Computed values

the reaction Ru(acac)2(CO)2* → Ru(CH3C(O)CHC(CH2)O)(acac)(CO)2* + H* on Ru(10-15) precovered with 4.1 CH3 per nm², 1.69 nm² cell, acac: acetylacetonate by optB88-vdW//rev-vdW-DF2 (remark: the same calculation in rev-vdW-DF2 missed its lab check on clean surfaces' barriers; it binds differently on the clean surface) -> energy of the transition state less that on the clean surface, both relative to the gas 1.12 eV